Relaxed structures from a DFT study of the etch step CH3F(g) → CH3 (on 1 O) + F (on 1 Al) (CH3F breaking its C-F bond) on bare α-Al2O3(1-102)

They can include metastable forms, forms that only their symmetry keeps from distorting, and reference structures, such as a clean host or a free molecule. Many lattices were held, and may come from another functional. Learned potentials proposed many of the starting structures, and made any amorphous part.

A slab (60 Al, 1 C, 1 F, 3 H and 90 O atoms), relaxed in r2SCAN+rVV10 with the first 50 atoms held:
155
Lattice="10.7983 0 0 0.6738 11.2722 0 0 0 25" pbc="T T F"
O 1.942 0.214 6
O 6.597 0.615 6
O 8.556 2.468 6
O 2.412 2.869 6
O 4.371 4.723 6
O 9.026 5.123 6
O 10.985 6.977 6
O 4.841 7.378 6
O 6.8 9.231 6
O 0.657 9.632 6
Al 8.32 0.701 6.405
Al 1.066 1.7 6.405
Al 4.136 2.955 6.405
Al 7.68 3.955 6.405
Al 10.75 5.21 6.405
Al 3.495 6.209 6.405
Al 6.565 7.464 6.405
Al 10.109 8.464 6.405
Al 2.38 9.719 6.405
Al 5.924 10.718 6.405
O 10.227 0.906 6.92
O 4.373 1.151 6.92
O 6.042 3.16 6.92
O 10.987 3.405 6.92
O 1.858 5.415 6.92
O 6.802 5.66 6.92
O 8.472 7.669 6.92
O 2.617 7.914 6.92
O 4.287 9.924 6.92
O 9.231 10.169 6.92
Al 2.884 0.315 7.686
Al 6.163 1.457 7.686
Al 9.498 2.569 7.686
Al 1.979 3.712 7.686
Al 5.314 4.824 7.686
Al 8.592 5.966 7.686
Al 1.129 7.078 7.686
Al 4.408 8.221 7.686
Al 7.743 9.333 7.686
Al 11.021 10.475 7.686
O 7.975 1.323 8.135
O 1.775 1.754 8.135
O 3.791 3.577 8.135
O 8.389 4.008 8.135
O 10.404 5.831 8.135
O 4.204 6.263 8.135
O 6.22 8.086 8.135
O 10.818 8.517 8.135
O 2.035 10.34 8.135
O 6.633 10.772 8.135
O 5.486 1.722 9.408
O 10.098 2.154 9.414
O 1.303 3.978 9.416
O 5.907 4.408 9.41
O 7.912 6.233 9.415
O 1.725 6.66 9.412
O 3.73 8.485 9.414
O 8.336 8.916 9.411
O 10.345 10.744 9.411
O 4.151 11.17 9.411
Al 8.599 0.929 9.802
Al 1.111 2.048 9.807
Al 4.408 3.176 9.795
Al 7.717 4.302 9.803
Al 11.023 5.436 9.804
Al 3.534 6.563 9.804
Al 6.833 7.695 9.805
Al 10.148 8.821 9.803
Al 2.655 9.951 9.809
Al 5.955 11.069 9.802
O 7.097 0.096 10.491
O 1.232 0.344 10.492
O 2.916 2.352 10.503
O 7.851 2.598 10.491
O 9.522 4.606 10.499
O 3.665 4.853 10.505
O 5.335 6.856 10.508
O 10.278 7.11 10.494
O 1.154 9.115 10.494
O 6.087 9.361 10.496
Al 3.036 0.638 11.212
Al 6.361 1.748 11.18
Al 9.663 2.895 11.19
Al 2.161 4.014 11.195
Al 5.459 5.152 11.184
Al 8.775 6.283 11.176
Al 1.286 7.412 11.18
Al 4.585 8.539 11.195
Al 7.894 9.666 11.184
Al 11.213 10.787 11.194
O 4.853 0.548 11.579
O 9.457 0.975 11.58
O 0.68 2.792 11.595
O 5.288 3.222 11.552
O 7.263 5.052 11.586
O 1.09 5.479 11.577
O 3.091 7.304 11.582
O 7.697 7.738 11.571
O 9.704 9.563 11.576
O 3.515 9.988 11.582
O 8.974 3.204 12.849
O 9.39 5.889 12.844
O 7.212 9.961 12.848
O 2.381 0.919 12.867
O 6.967 1.399 12.852
O 2.816 3.639 12.872
O 4.751 5.401 12.9
O 0.616 7.7 12.853
O 5.203 8.112 12.862
O 1.019 10.389 12.861
Al 4.609 3.426 13.222
Al 5.393 0.134 13.331
Al 8.766 1.246 13.305
Al 1.294 2.289 13.326
Al 7.883 4.638 13.297
Al 0.395 5.77 13.284
Al 3.673 6.917 13.313
Al 7.025 8.032 13.291
Al 10.306 9.152 13.296
Al 2.863 10.338 13.347
O 0.512 4.063 14.041
O 7.159 6.318 14.036
O 10.551 1.554 14.077
O 4.73 1.829 14.072
O 6.333 3.842 14.108
O 2.206 6.047 14.073
O 8.816 8.314 14.054
O 2.957 8.555 14.09
O 4.622 10.536 14.084
O 9.566 10.816 14.068
Al 2.324 4.253 14.529
Al 5.571 5.559 14.522
Al 6.602 1.981 14.59
Al 9.69 3.254 14.571
Al 9.055 6.52 14.569
Al 1.317 7.777 14.585
Al 4.867 8.771 14.599
Al 7.932 10.019 14.575
Al 11.453 11.008 14.588
O 6.388 0.224 14.966
Al 3.121 0.971 15.001
O 8.325 2.106 14.984
O 2.176 2.524 14.992
O 8.805 4.749 14.975
O 10.778 6.59 14.982
O 4.642 6.977 14.999
O 6.599 8.831 14.982
O 11.216 9.241 14.989
O 2.354 11.109 15.003
O 4.093 4.394 15.17
H 4.955 2.944 16.434
F 3.842 0.858 16.518
C 4.369 3.865 16.49
H 3.441 3.596 16.994
H 4.895 4.627 17.074

A slab (60 Al, 1 C, 1 F, 3 H and 90 O atoms), relaxed in r2SCAN+rVV10 with the first 50 atoms held:
155
Lattice="10.7983 0 0 0.6738 11.2722 0 0 0 25" pbc="T T F"
O 1.942 0.214 6
O 6.597 0.615 6
O 8.556 2.468 6
O 2.412 2.869 6
O 4.371 4.723 6
O 9.026 5.123 6
O 10.985 6.977 6
O 4.841 7.378 6
O 6.8 9.231 6
O 0.657 9.632 6
Al 8.32 0.701 6.405
Al 1.066 1.7 6.405
Al 4.136 2.955 6.405
Al 7.68 3.955 6.405
Al 10.75 5.21 6.405
Al 3.495 6.209 6.405
Al 6.565 7.464 6.405
Al 10.109 8.464 6.405
Al 2.38 9.719 6.405
Al 5.924 10.718 6.405
O 10.227 0.906 6.92
O 4.373 1.151 6.92
O 6.042 3.16 6.92
O 10.987 3.405 6.92
O 1.858 5.415 6.92
O 6.802 5.66 6.92
O 8.472 7.669 6.92
O 2.617 7.914 6.92
O 4.287 9.924 6.92
O 9.231 10.169 6.92
Al 2.884 0.315 7.686
Al 6.163 1.457 7.686
Al 9.498 2.569 7.686
Al 1.979 3.712 7.686
Al 5.314 4.824 7.686
Al 8.592 5.966 7.686
Al 1.129 7.078 7.686
Al 4.408 8.221 7.686
Al 7.743 9.333 7.686
Al 11.021 10.475 7.686
O 7.975 1.323 8.135
O 1.775 1.754 8.135
O 3.791 3.577 8.135
O 8.389 4.008 8.135
O 10.404 5.831 8.135
O 4.204 6.263 8.135
O 6.22 8.086 8.135
O 10.818 8.517 8.135
O 2.035 10.34 8.135
O 6.633 10.772 8.135
O 5.486 1.725 9.411
O 10.096 2.152 9.412
O 1.302 3.978 9.413
O 5.909 4.406 9.411
O 7.915 6.234 9.412
O 1.724 6.66 9.411
O 3.731 8.488 9.412
O 8.337 8.915 9.411
O 10.345 10.743 9.411
O 4.152 11.17 9.412
Al 8.594 0.928 9.803
Al 1.109 2.051 9.806
Al 4.407 3.181 9.804
Al 7.719 4.306 9.804
Al 11.023 5.436 9.803
Al 3.535 6.561 9.804
Al 6.836 7.691 9.804
Al 10.148 8.817 9.803
Al 2.655 9.949 9.806
Al 5.96 11.071 9.803
O 7.095 0.096 10.492
O 1.236 0.345 10.501
O 2.912 2.349 10.499
O 7.85 2.599 10.494
O 9.525 4.605 10.496
O 3.663 4.853 10.496
O 5.338 6.859 10.496
O 10.277 7.108 10.494
O 1.155 9.114 10.494
O 6.091 9.362 10.495
Al 3.038 0.643 11.204
Al 6.352 1.764 11.183
Al 9.659 2.896 11.186
Al 2.164 4.019 11.188
Al 5.467 5.15 11.186
Al 8.778 6.277 11.183
Al 1.284 7.406 11.183
Al 4.592 8.533 11.188
Al 7.895 9.662 11.185
Al 11.21 10.784 11.186
O 4.851 0.544 11.578
O 9.458 0.971 11.577
O 0.671 2.793 11.585
O 5.275 3.225 11.577
O 7.277 5.053 11.579
O 1.088 5.479 11.577
O 3.093 7.307 11.578
O 7.699 7.734 11.578
O 9.705 9.561 11.577
O 3.516 9.99 11.582
O 6.976 1.37 12.848
O 2.388 0.933 12.886
O 8.982 3.196 12.853
O 2.788 3.627 12.855
O 4.793 5.446 12.857
O 9.394 5.882 12.853
O 0.612 7.701 12.852
O 5.211 8.13 12.856
O 7.221 9.96 12.854
O 1.024 10.387 12.854
Al 5.427 0.127 13.308
Al 8.786 1.24 13.3
Al 1.282 2.362 13.316
Al 4.593 3.484 13.298
Al 7.877 4.638 13.301
Al 0.409 5.75 13.301
Al 3.688 6.895 13.303
Al 7.023 8.004 13.303
Al 10.303 9.142 13.299
Al 2.846 10.279 13.318
O 10.568 1.547 14.07
O 4.729 1.796 14.063
O 6.384 3.806 14.07
O 0.532 4.049 14.064
O 2.201 6.056 14.068
O 7.146 6.3 14.069
O 8.811 8.309 14.065
O 2.96 8.554 14.072
O 4.628 10.551 14.075
O 9.573 10.81 14.068
Al 6.627 1.997 14.554
Al 9.699 3.252 14.573
Al 2.429 4.256 14.569
Al 5.509 5.507 14.572
Al 9.051 6.506 14.578
Al 1.323 7.762 14.577
Al 4.866 8.759 14.581
Al 7.936 10.016 14.573
Al 0.673 11.008 14.576
Al 3.096 0.978 14.705
O 6.392 0.232 14.991
O 8.345 2.087 14.989
O 2.198 2.498 14.994
O 4.159 4.334 15.003
O 8.817 4.738 14.989
O 10.775 6.591 14.988
O 4.632 6.99 14.992
O 6.592 8.845 14.991
O 11.233 9.24 14.986
O 2.382 11.09 14.995
F 3.79 0.788 16.508
H 4.393 2.745 16.587
H 5.563 1.478 17.199
C 4.533 1.832 17.171
H 4.101 1.906 18.166

A slab (60 Al, 1 C, 1 F, 3 H and 90 O atoms), relaxed in r2SCAN+rVV10 with the first 50 atoms held:
155
Lattice="10.7983 0 0 0.6738 11.2722 0 0 0 25" pbc="T T F"
O 1.942 0.214 6
O 6.597 0.615 6
O 8.556 2.468 6
O 2.412 2.869 6
O 4.371 4.723 6
O 9.026 5.123 6
O 10.985 6.977 6
O 4.841 7.378 6
O 6.8 9.231 6
O 0.657 9.632 6
Al 8.32 0.701 6.405
Al 1.066 1.7 6.405
Al 4.136 2.955 6.405
Al 7.68 3.955 6.405
Al 10.75 5.21 6.405
Al 3.495 6.209 6.405
Al 6.565 7.464 6.405
Al 10.109 8.464 6.405
Al 2.38 9.719 6.405
Al 5.924 10.718 6.405
O 10.227 0.906 6.92
O 4.373 1.151 6.92
O 6.042 3.16 6.92
O 10.987 3.405 6.92
O 1.858 5.415 6.92
O 6.802 5.66 6.92
O 8.472 7.669 6.92
O 2.617 7.914 6.92
O 4.287 9.924 6.92
O 9.231 10.169 6.92
Al 2.884 0.315 7.686
Al 6.163 1.457 7.686
Al 9.498 2.569 7.686
Al 1.979 3.712 7.686
Al 5.314 4.824 7.686
Al 8.592 5.966 7.686
Al 1.129 7.078 7.686
Al 4.408 8.221 7.686
Al 7.743 9.333 7.686
Al 11.021 10.475 7.686
O 7.975 1.323 8.135
O 1.775 1.754 8.135
O 3.791 3.577 8.135
O 8.389 4.008 8.135
O 10.404 5.831 8.135
O 4.204 6.263 8.135
O 6.22 8.086 8.135
O 10.818 8.517 8.135
O 2.035 10.34 8.135
O 6.633 10.772 8.135
O 5.486 1.725 9.411
O 10.096 2.151 9.412
O 1.302 3.978 9.413
O 5.909 4.406 9.411
O 7.916 6.233 9.412
O 1.724 6.661 9.411
O 3.731 8.488 9.412
O 8.338 8.915 9.411
O 10.345 10.743 9.412
O 4.152 11.17 9.412
Al 8.593 0.928 9.803
Al 1.109 2.05 9.806
Al 4.407 3.181 9.804
Al 7.719 4.306 9.804
Al 11.023 5.436 9.803
Al 3.535 6.561 9.804
Al 6.836 7.691 9.803
Al 10.148 8.816 9.803
Al 2.655 9.949 9.806
Al 5.961 11.071 9.803
O 7.095 0.095 10.493
O 1.236 0.345 10.502
O 2.911 2.348 10.499
O 7.849 2.599 10.494
O 9.525 4.604 10.495
O 3.662 4.853 10.496
O 5.338 6.859 10.496
O 10.277 7.108 10.495
O 1.155 9.115 10.494
O 6.092 9.362 10.495
Al 3.039 0.642 11.202
Al 6.351 1.766 11.184
Al 9.658 2.895 11.186
Al 2.164 4.019 11.188
Al 5.467 5.15 11.186
Al 8.778 6.276 11.184
Al 1.284 7.406 11.183
Al 4.593 8.533 11.187
Al 7.896 9.661 11.184
Al 11.209 10.785 11.186
O 4.852 0.543 11.576
O 9.458 0.97 11.578
O 0.67 2.793 11.584
O 5.274 3.226 11.576
O 7.278 5.053 11.578
O 1.088 5.479 11.578
O 3.093 7.308 11.579
O 7.7 7.733 11.578
O 9.706 9.561 11.578
O 3.517 9.99 11.582
O 2.386 0.932 12.885
O 6.972 1.372 12.85
O 8.981 3.197 12.852
O 2.785 3.624 12.855
O 4.795 5.448 12.856
O 9.395 5.882 12.854
O 0.612 7.702 12.852
O 5.211 8.131 12.855
O 7.223 9.958 12.853
O 1.028 10.388 12.854
Al 5.435 0.128 13.304
Al 8.778 1.241 13.301
Al 1.279 2.364 13.315
Al 4.595 3.486 13.302
Al 7.873 4.636 13.302
Al 0.409 5.749 13.301
Al 3.69 6.893 13.303
Al 7.023 8.002 13.303
Al 10.301 9.141 13.299
Al 2.848 10.279 13.318
O 10.567 1.547 14.069
O 4.728 1.794 14.054
O 6.384 3.805 14.07
O 0.532 4.049 14.065
O 2.2 6.057 14.067
O 7.146 6.299 14.07
O 8.812 8.309 14.066
O 2.961 8.557 14.074
O 4.628 10.554 14.073
O 9.574 10.808 14.066
Al 6.618 1.995 14.572
Al 9.695 3.252 14.57
Al 2.433 4.254 14.57
Al 5.506 5.503 14.577
Al 9.051 6.505 14.577
Al 1.324 7.762 14.574
Al 4.867 8.759 14.578
Al 7.935 10.015 14.573
Al 0.671 11.01 14.568
Al 3.113 0.988 14.685
O 6.39 0.228 14.984
O 8.344 2.085 14.987
O 2.191 2.493 14.996
O 4.157 4.334 14.995
O 8.818 4.737 14.989
O 10.775 6.593 14.989
O 4.632 6.99 14.992
O 6.592 8.843 14.99
O 11.237 9.243 14.988
O 2.382 11.1 15.006
F 3.825 0.814 16.496
H 2.007 0.609 17.382
C 2.945 1.115 17.596
H 2.834 2.196 17.61
H 3.449 0.725 18.476

A slab (60 Al, 1 C, 1 F, 3 H and 90 O atoms), relaxed in r2SCAN+rVV10 with the first 50 atoms held:
155
Lattice="10.7983 0 0 0.6738 11.2722 0 0 0 25" pbc="T T F"
O 1.942 0.214 6
O 6.597 0.615 6
O 8.556 2.468 6
O 2.412 2.869 6
O 4.371 4.723 6
O 9.026 5.123 6
O 10.985 6.977 6
O 4.841 7.378 6
O 6.8 9.231 6
O 0.657 9.632 6
Al 8.32 0.701 6.405
Al 1.066 1.7 6.405
Al 4.136 2.955 6.405
Al 7.68 3.955 6.405
Al 10.75 5.21 6.405
Al 3.495 6.209 6.405
Al 6.565 7.464 6.405
Al 10.109 8.464 6.405
Al 2.38 9.719 6.405
Al 5.924 10.718 6.405
O 10.227 0.906 6.92
O 4.373 1.151 6.92
O 6.042 3.16 6.92
O 10.987 3.405 6.92
O 1.858 5.415 6.92
O 6.802 5.66 6.92
O 8.472 7.669 6.92
O 2.617 7.914 6.92
O 4.287 9.924 6.92
O 9.231 10.169 6.92
Al 2.884 0.315 7.686
Al 6.163 1.457 7.686
Al 9.498 2.569 7.686
Al 1.979 3.712 7.686
Al 5.314 4.824 7.686
Al 8.592 5.966 7.686
Al 1.129 7.078 7.686
Al 4.408 8.221 7.686
Al 7.743 9.333 7.686
Al 11.021 10.475 7.686
O 7.975 1.323 8.135
O 1.775 1.754 8.135
O 3.791 3.577 8.135
O 8.389 4.008 8.135
O 10.404 5.831 8.135
O 4.204 6.263 8.135
O 6.22 8.086 8.135
O 10.818 8.517 8.135
O 2.035 10.34 8.135
O 6.633 10.772 8.135
O 5.486 1.724 9.411
O 10.095 2.151 9.412
O 1.302 3.978 9.412
O 5.909 4.406 9.411
O 7.916 6.234 9.412
O 1.725 6.661 9.411
O 3.73 8.489 9.412
O 8.338 8.915 9.411
O 10.345 10.743 9.412
O 4.151 11.169 9.412
Al 8.593 0.928 9.804
Al 1.108 2.05 9.806
Al 4.407 3.18 9.804
Al 7.72 4.305 9.804
Al 11.023 5.435 9.803
Al 3.535 6.56 9.803
Al 6.836 7.691 9.803
Al 10.148 8.817 9.803
Al 2.655 9.95 9.806
Al 5.96 11.071 9.803
O 7.095 0.096 10.494
O 1.236 0.345 10.502
O 2.911 2.348 10.499
O 7.849 2.598 10.496
O 9.525 4.604 10.495
O 3.663 4.852 10.495
O 5.339 6.859 10.494
O 10.277 7.108 10.494
O 1.155 9.115 10.495
O 6.092 9.362 10.495
Al 3.038 0.643 11.204
Al 6.351 1.765 11.187
Al 9.658 2.895 11.187
Al 2.164 4.019 11.188
Al 5.468 5.149 11.184
Al 8.779 6.276 11.182
Al 1.284 7.406 11.182
Al 4.592 8.533 11.184
Al 7.895 9.662 11.184
Al 11.21 10.785 11.188
O 4.85 0.542 11.577
O 9.457 0.97 11.579
O 0.669 2.793 11.583
O 5.274 3.225 11.576
O 7.278 5.053 11.578
O 1.087 5.48 11.577
O 3.093 7.307 11.578
O 7.701 7.734 11.577
O 9.706 9.562 11.579
O 3.518 9.99 11.583
O 2.386 0.931 12.887
O 6.97 1.366 12.856
O 8.981 3.195 12.853
O 2.785 3.627 12.853
O 4.796 5.449 12.853
O 9.394 5.883 12.853
O 0.611 7.703 12.851
O 5.216 8.128 12.85
O 7.22 9.958 12.855
O 1.027 10.389 12.857
Al 5.429 0.131 13.306
Al 8.78 1.242 13.303
Al 1.279 2.365 13.315
Al 4.592 3.485 13.302
Al 7.875 4.635 13.302
Al 0.407 5.746 13.3
Al 3.686 6.885 13.299
Al 7.027 7.999 13.299
Al 10.305 9.143 13.3
Al 2.849 10.284 13.319
O 10.566 1.545 14.07
O 4.728 1.793 14.057
O 6.385 3.805 14.068
O 0.528 4.05 14.063
O 2.198 6.057 14.068
O 7.146 6.301 14.071
O 8.81 8.311 14.067
O 2.962 8.556 14.071
O 4.631 10.55 14.079
O 9.574 10.808 14.068
Al 6.617 1.998 14.574
Al 9.697 3.251 14.575
Al 2.432 4.252 14.576
Al 5.507 5.5 14.574
Al 9.05 6.503 14.578
Al 1.323 7.76 14.572
Al 4.865 8.75 14.56
Al 7.941 10.014 14.566
Al 0.676 11.011 14.577
Al 3.1 0.998 14.706
O 6.388 0.223 14.999
O 8.342 2.084 14.987
O 2.184 2.498 14.987
O 4.158 4.336 14.987
O 8.816 4.737 14.988
O 10.773 6.593 14.988
O 4.632 6.989 14.989
O 6.588 8.847 14.997
O 11.239 9.242 14.99
O 2.389 11.091 15.007
F 3.825 0.863 16.505
H 5.654 10.475 16.684
H 3.868 10.284 17.045
C 4.769 10.885 17.169
H 4.948 11.146 18.209
